DFT results

Formula  Space group  Case  Method  Remark  Result  measured
trigonal Zr$_{2}$TiS$_{2}$Se$_{4}$  P3m1  -  optB86b-vdW  -  density of states within about 0.2 eV of the Fermi level 0.156 states/eV per atom  -
tetragonal Pt$_{2}$Zr$_{2}$O  P4/mmm  -  SCAN  doubtful: it includes the strain energy of another functional's geometry  formation energy -1.34 eV per atom  -
rhombohedral Mg$_{3}$Al$_{2}$S$_{6}$  R3  -  DFT-PBEsol  -  static dielectric constant 7.3  -
monoclinic ordered Zr$_{0.5}$Ti$_{0.5}$AsSe  C2/m  -  DFT-r2SCAN  -  formation energy -1.12 eV per atom  -
Ca6W2N6O  R-3  at 9 GPa  DFT-r2SCAN  -  volume 14.9 Å³ per atom  -
tetragonal BaMnNiP$_{2}$  I$\bar{4}$m2  under +4.5% shear between [001] and [100]  WC  -  density of states within about 0.2 eV of the Fermi level 0.547 states/eV per atom  -
tetragonal Pd$_{4}$Cu$_{5}$  I4/mmm  -  EAM (force field)  -  shear modulus (Hill average) 36.40 GPa; Young's modulus (Hill average) 100.8 GPa; elastic constant C11 211.9 GPa; elastic constant C12 91.20 GPa; elastic constant C13 134.5 GPa; elastic constant C33 163.4 GPa  -
tetragonal LuBiAl$_{2}$O$_{6}$  P4/mmm  -  HISS  -  computed band gap 4.94 eV  -
tetragonal ScZrP$_{2}$  P4/mmm  -  PET-OMAD-S (machine-learned potential)  -  bulk modulus 121 GPa  -
cubic CaHfPb$_{2}$O$_{6}$  F$\bar{4}$3m  -  DFT-HSE06  -  onset of strong absorption (10 per μm) 4.973 eV; reflectance at 589 nm 13.34 %; refractive index at 589 nm 2.151; extinction coefficient at 589 nm 0.000; refractive index at 193 nm 2.186; extinction coefficient at 193 nm 1.215  -
VNbO4  I-4m2  -  PET-OMat-S (machine-learned potential)  -  energy relative to the P-421m structure 22.65 meV/atom  -
monoclinic ordered Hf$_{0.5}$Ti$_{0.5}$CoB$_{3}$  C2/m  10 GPa  DFT-PBEsol  -  density of states within about 0.4 eV of the Fermi level 0.261 states/eV per atom  -
orthorhombic CdPbPSb  I2$_{1}$2$_{1}$2$_{1}$  -  DFT-r2SCAN  -  volume 31.5 Å³ per atom  -
orthorhombic KInSe  Cmcm  -  DFT-PBEsol  -  density 4.184 g/cm³; mean distance to the nearest neighbour 2.933 Å; lattice constant a 4.001 Å; lattice constant b 17.70 Å; lattice constant c 5.223 Å; mean distance from the Se site to its 2 nearest neighbours 2.736 Å  -
C10Br8N2  P21/c  at 3 GPa  HSE06+D3(BJ)  -  computed smallest direct gap 3.281 eV  -
monoclinic WSTe  Cm  -  DFT-HSE06  -  computed smallest direct gap 1.050 eV  -
orthorhombic ordered Hg$_{0.75}$Zn$_{0.25}$Te  Amm2  -  PET-MAD-S 1.6 (machine-learned potential)  -  volume 33.7 Å³ per atom  -
TaCoAl5  P4/mmm  on the lattice of HfCoAl5  BEEF-vdW  -  computed band gap 0.00 eV  -
orthorhombic BeHg$_{2}$SSe$_{2}$  Imm2  -  PET-OMAD-S (machine-learned potential)  -  bulk modulus 61 GPa  -
TaNb3AsP3  Cm  at 15 GPa  DFT-r2SCAN  -  density of states within about 0.2 eV of the Fermi level 0.114 states/eV per atom  -
cubic Ba$_{2}$IrScO$_{6}$  Fm$\bar{3}$m  -  BLYP  -  net magnetic moment 0.19 μB per atom  -
Nb2SnMoSe8  Pmm2  -  r2SCAN+D3(BJ)  -  density 6.239 g/cm³; mean distance to the nearest neighbour 2.587 Å; lattice constant a 3.455 Å; lattice constant b 12.75 Å; lattice constant c 6.237 Å; mean distance from the Sn site to its 6 nearest neighbours 2.728 Å  -
rhombohedral ordered Ge$_{0.875}$Si$_{0.125}$C  R3m  -  r2SCAN+rVV10  -  lattice constant a 2.978 Å; lattice constant c 76.86 Å; density 5.338 g/cm³; mean distance to the nearest neighbour 1.913 Å; shortest distance from Ge to its first shell of neighbours 1.882 Å; longest distance from Ge to its first shell of neighbours 2.978 Å  -
Al4GaAs5  I-4  -  DFT-r2SCAN  doubtful  mean electron effective mass 0.32 electron masses  -
trigonal Ca$_{2}$ZnS$_{3}$  P$\bar{3}$m1  -  WC  -  formation energy -1.80 eV per atom  -
NaScAg2Cl6  R3  -  DFT-HSE06  -  volume 24.6 Å³ per atom  -
Ge4Sn4S2Te5Se  P2/m  -  PET-OMat-S (machine-learned potential)  -  formation energy -0.20 eV per atom  -
orthorhombic CaOsN$_{3}$  Cmcm  -  PET-OMat-S (machine-learned potential)  -  volume 14.0 Å³ per atom  -
Y2C3N6  C2/m  -  AM05  -  mean electron effective mass 0.78 electron masses  -
monoclinic Pt$_{8}$AgAu  P2/m  -  DFT-r2SCAN  -  density of states within about 0.2 eV of the Fermi level 1.299 states/eV per atom  -
monoclinic BaTi$_{2}$O$_{5}$  C2/m  12 GPa  DFT-r2SCAN  -  lattice constant a 16.62 Å; lattice constant b 3.847 Å; lattice constant c 9.123 Å; density 5.493 g/cm³; mean distance to the nearest neighbour 1.949 Å; shortest distance from O to its first shell of neighbours 1.721 Å  BaTi2O5 (monoclinic, C2) at ambient pressure: density 5.2 g/cm³ (single crystal)
monoclinic Sr$_{2}$GeO$_{2}$S$_{2}$  C2/m  -  HSE06+BSE  -  binding energy of the lowest direct exciton 0.661 eV; energy of the lowest bright exciton 3.081 eV; refractive index at 589 nm with excitons 2.497  -